Computed values

Within rev-vdW-DF2 with HSE06 band edges, I_Te in BiSbTe₃ (P2/m, No. 10) (ordered alloy, site 2n, 1 × Sb + 2 × Bi at ⟨d⟩ = 3.04 Å, μi = μi(elemental) for every species) (remark: an unsure finite-size correction; not checked against measurements) is found to have a formation energy with Fermi level in mid gap of -0.03 eV and a most stable charge with Fermi level in mid gap of 1 e.

A Zn atom (bonded to 4 O; 3.89 Å from the defect) at an O vacancy holding one H (charge -1; as H on metal; the missing O was bonded to 3 In and 1 Zn; nearest metals In at 1.6 Å, In at 2.0 Å, Zn at 2.1 Å, In at 2.7 Å and In at 3.4 Å) in amorphous In-Ga-Zn oxide (In:Ga:Zn = 5:1:3) was studied in DFT-r2SCAN (remark: not checked against measurements; a learned potential made the glass; it may ionize in a larger cell; metals trap two of the electrons, and in HSE06 such forms are almost never as stable as charge +1; without the cell's charged background, about 0.2 eV higher per unit of positive charge; with the core hole its sign may differ), where its initial-state Zn 1s binding-energy shift (relative to its element's mean in the defect-free film) equals 0.09 eV and its initial-state Zn 1s binding-energy shift (relative to the same atom without the defect) equals -0.12 eV.

Within harmonic transition-state theory on RPBE//rev-vdW-DF2, the reaction Mo(C6H6)(CO)3* → Mo(cyclo[CCHCHCHCHCH])(CO)3* + H* on Mo(110) (remark: an adsorbate's ring lies on the surface, and has nearly left its metal; it probably has a faster way to split) is found to have a log10 of the backward rate constant in s⁻¹ (300 °C, per site at unit coverages) of 3.1.

polar orthorhombic (Pca21) HfO2 with Gd on 12.5% of the cation sites and compensating vacancies on 3.12% of the O sites (clamped to the polar phase's (111) plane at +2% biaxial strain, in its own lowest orientation, one quasi-random Hf28Gd4O62 cell) was studied in r²SCAN+rVV10, where its volume per cation site equals 34.73 Å³ and its mean in-plane stress (positive if tensile) equals 5.5 GPa.

An O atom (bonded to 2 In and 2 Zn at 2.01 to 2.28 Å) in a-In-Zn-O (cation ratio In:Zn = 1:3) (quenched sample no. 5, free of defects) was studied in LAK on r²SCAN geometries (remark: such values missed their lab check; a learned potential made the glass), where its quadrupole coupling C_Q of ¹⁷O equals -1.53 MHz.

Within PW6B95-D3(BJ)//ωB97X-D3(BJ), the gas-phase protolysis Sc(Me-amd)3 + CH3OH → Sc(Me-amd)2(CH3O) + HMe-amd (HMe-amd: N,N'-dimethylacetamidine, Me-amd: N,N'-dimethylacetamidinate) (remark: the same calculation in ωB97M-V missed its lab check on activation energies; the saddle lies below the separated products) is found to have an activation enthalpy at 298 K (from separated reactants, singlet path) of -46.5 kJ/mol.

a layer of atomic F on the Si/Ti-terminated C54-TiSi2(131) surface (axes a < b < c, 5.4 F atoms/nm²) was studied in rev-vdW-DF2 (remark: this method missed its lab check on pure metals), where its mean adsorption energy per F atom (F taken from gaseous HF minus ½ H2, negative if exothermic) equals -1.55 eV.

the reaction Ir(cod)(Cp)* → Ir(cyclo[CCHCHCHCH])(cod)* + H* on Ir(111) precovered with 7.4 O per nm² (1.61 nm² cell, cod: 1,5-cyclooctadiene) was studied in RPBE//rev-vdW-DF2 (remark: the barrier may be too high, as the path starts above the reactants' lowest state; any barrier to entering the layer is left out), where its energy of the transition state relative to the gas-phase reactant equals 1.42 eV.